Computed values

Formula  Space group  Case  Method  Result
gaseous bis(cyclopentadienyl)osmium (OsCp2)  -  Os atom (bonded to 10 C), isolated molecule  r2SCAN on r2SCAN+rVV10 geometries  Bader charge on Os in the ground state 0.65 e; Os Bader charge (core-hole state, incl. hole charge) 0.38 e
copper  Fm-3m  osmium replacing copper at the intrinsic stacking fault on the (111) plane  DFT (r2SCAN)  Bader charge on Os at the site closest to the fault plane -0.41 e; d_min(Os–X) at the site nearest the fault plane, X = any neighboring atom 2.554 Å; Bader charge on Os in the bulk-like region far from the fault -0.42 e; d_NN(Os) far from the fault 2.555 Å; relaxation volume far from the fault 3.6 Å3